Computed values

With hybrid DFT (HSE06), we obtain for ordered Sn₀.₇₅Ge₀.₂₅O₂ in Immm a calculated band gap E_g of 2.83 eV. With MVS, we obtain for N1 Sc4 Si2 in I4/mmm an average DOS within approximately ±0.2 eV of the Fermi level of 0.837 states/eV per atom.